Computed values

| Crystal | System | Theory | Remark | Isotropic ¹⁴N hfcc [MHz] | ¹⁴N anisotropic hyperfine constant b (A∥ = a + 2b) [MHz] |
|---|---|---|---|---|---|
| wurtzite AlN | Co_Al center, charge +1, spin 5/2, about C3v symmetry, nucleus: N with 1 Co at 1.90 Å and 3 Al at 1.92 Å, 1.9 Å from the atom with the most spin, mean of 4 alike | r2SCAN on HSE06 geometries | in a test radical the isotropic part was over 25% off the all-electron value | 7.54 | 1.61 |